Calculated properties

Compound, System, Theory, Remark, Quadrupole coupling eQVzz/h of ⁵¹V [MHz]
4H-SiC, "fluorine dopant on a carbon site paired with a vanadium dopant on a silicon site, 4H polytype, charge -1, spin 3/2, on the hexagonal site of Si and the quasi-cubic site of C, about Cs symmetry, nucleus: V with 1 F at 1.97 Å and 3 C at 2.04 to 2.13 Å, part of the defect and with the most spin", r2SCAN on HSE06 geometries, not checked against measurements, 6.55